Computed values

r2SCAN gives Ti₅NbNi₄ intermetallic [P4/mmm] an unscreened intraband plasma energy of 3.72 eV, a lowest principal unscreened plasma frequency of 2.37 eV, a lowest volume plasmon energy Ep of 16.19 eV, a plasmonic FOM (−Re ε/Im ε) at 633 nm of 0.12, a solar absorptance of an opaque sample of 39 % and a luminous transmittance T_lum for a 10 nm thin film of 28 %. r2SCAN predicts that MgIn2Ge [P4/mmm] has an unscreened intraband plasma energy of 9.18 eV, a lowest principal unscreened plasma frequency of 8.82 eV, a lowest volume plasmon energy Ep of 12.37 eV, a plasmonic FOM (−Re ε/Im ε) at 633 nm of 1.3, a solar absorptance of an opaque sample of 15 % and a luminous transmittance T_lum for a 10 nm thin film of 13 %. r2SCAN gives La2RhSn3 [Cm] an unscreened intraband plasma energy of 2.52 eV, a lowest principal unscreened plasma frequency of 2.23 eV, a lowest volume plasmon energy Ep of 12.86 eV, a plasmonic FOM (−Re ε/Im ε) at 633 nm of 0.05, a solar absorptance of an opaque sample of 45 % and a luminous transmittance T_lum for a 10 nm thin film of 26 %. r2SCAN predicts that Dy₂InGe₂ (dysprosium indium germanide) [P4/mbm] has an unscreened intraband plasma energy of 3.65 eV, a lowest principal unscreened plasma frequency of 3.48 eV, a lowest volume plasmon energy Ep of 14.75 eV, a plasmonic FOM (−Re ε/Im ε) at 633 nm of 0.00, a solar absorptance of an opaque sample of 45 % and a luminous transmittance T_lum for a 10 nm thin film of 21 %. r2SCAN gives ScCuAu₄Al₂ intermetallic [R-3m] an unscreened intraband plasma energy of 5.84 eV, a lowest principal unscreened plasma frequency of 5.47 eV, a lowest volume plasmon energy Ep of 11.92 eV, a plasmonic FOM (−Re ε/Im ε) at 633 nm of 0.76, a solar absorptance of an opaque sample of 29 % and a luminous transmittance T_lum for a 10 nm thin film of 32 %. r2SCAN gives AgGa₇Al₃ intermetallic [P3m1] an unscreened intraband plasma energy of 5.98 eV, a lowest principal unscreened plasma frequency of 5.18 eV, a lowest volume plasmon energy Ep of 13.80 eV, a plasmonic FOM (−Re ε/Im ε) at 633 nm of 1.2, a solar absorptance of an opaque sample of 16 % and a luminous transmittance T_lum for a 10 nm thin film of 9 %. r2SCAN gives Nb₁₄SnSb (niobium tin antimonide) [Cmmm] an unscreened intraband plasma energy of 4.45 eV, a lowest principal unscreened plasma frequency of 3.86 eV, a lowest volume plasmon energy Ep of 20.27 eV, a plasmonic FOM (−Re ε/Im ε) at 633 nm of 0.24, a solar absorptance of an opaque sample of 36 % and a luminous transmittance T_lum for a 10 nm thin film of 19 %. r2SCAN predicts that La₃Rh₃Te₄ (lanthanum rhodium telluride) [I-43d] has an unscreened intraband plasma energy of 1.16 eV, a lowest volume plasmon energy Ep of 0.95 eV, a width of the transparent region above the plasmon frequency of 0.00 eV, a solar absorptance of an opaque sample of 63 %, a luminous transmittance T_lum for a 10 nm thin film of 37 % and an average imaginary part of the interband relative permittivity (800–2500 nm) of 7.9. r2SCAN gives Y₂MgCo₂ intermetallic [P4/mbm] an unscreened intraband plasma energy of 2.10 eV, a lowest principal unscreened plasma frequency of 1.96 eV, a lowest volume plasmon energy Ep of 13.00 eV, a plasmonic FOM (−Re ε/Im ε) at 633 nm of 0.13, a solar absorptance of an opaque sample of 40 % and a luminous transmittance T_lum for a 10 nm thin film of 22 %. r2SCAN predicts that W5Mo [C2/m] has an unscreened intraband plasma energy of 7.37 eV, a lowest volume plasmon energy Ep of 10.41 eV, a solar absorptance of an opaque sample of 38 %, a luminous transmittance T_lum for a 10 nm thin film of 16 %, a spectral width of the hyperbolic regime of 0.00 eV and an average imaginary part of the interband relative permittivity (800–2500 nm) of 21. r2SCAN predicts that Ti₅Ru₄Zn intermetallic [P4/mmm] has an unscreened intraband plasma energy of 2.78 eV, a lowest principal unscreened plasma frequency of 2.02 eV, a lowest volume plasmon energy Ep of 11.97 eV, a solar absorptance of an opaque sample of 44 %, a luminous transmittance T_lum for a 10 nm thin film of 12 % and a spectral width of the hyperbolic regime of 0.00 eV. r2SCAN predicts that Ta₃Fe intermetallic [Pm-3n] has an unscreened intraband plasma energy of 2.00 eV, a lowest volume plasmon energy Ep of 21.17 eV, a plasmonic FOM (−Re ε/Im ε) at 633 nm of 0.34, a solar absorptance of an opaque sample of 33 %, a luminous transmittance T_lum for a 10 nm thin film of 14 % and an average imaginary part of the interband relative permittivity (800–2500 nm) of 69. r2SCAN predicts that Ca₂Zn₅Al₃ intermetallic [Ibam] has an unscreened intraband plasma energy of 5.75 eV, a lowest principal unscreened plasma frequency of 5.52 eV, a lowest volume plasmon energy Ep of 12.78 eV, a plasmonic FOM (−Re ε/Im ε) at 633 nm of 0.35, a solar absorptance of an opaque sample of 33 % and a luminous transmittance T_lum for a 10 nm thin film of 29 %. r2SCAN gives CaMg₇Cu₅ intermetallic [Imm2] an unscreened intraband plasma energy of 5.16 eV, a lowest principal unscreened plasma frequency of 5.01 eV, a lowest volume plasmon energy Ep of 11.39 eV, a plasmonic FOM (−Re ε/Im ε) at 633 nm of 2.1, a solar absorptance of an opaque sample of 19 % and a luminous transmittance T_lum for a 10 nm thin film of 38 %. r2SCAN gives Mg₆Cd₂Ga intermetallic [P-62m] an unscreened intraband plasma energy of 5.48 eV, a lowest principal unscreened plasma frequency of 4.99 eV, a lowest volume plasmon energy Ep of 10.82 eV, a plasmonic FOM (−Re ε/Im ε) at 633 nm of 1.2, a solar absorptance of an opaque sample of 20 % and a luminous transmittance T_lum for a 10 nm thin film of 14 %. r2SCAN predicts that Y2NiPt4Al3 [P-4m2] has an unscreened intraband plasma energy of 3.92 eV, a lowest principal unscreened plasma frequency of 2.97 eV, a lowest volume plasmon energy Ep of 15.82 eV, a plasmonic FOM (−Re ε/Im ε) at 633 nm of 0.42, a solar absorptance of an opaque sample of 38 % and a luminous transmittance T_lum for a 10 nm thin film of 29 %.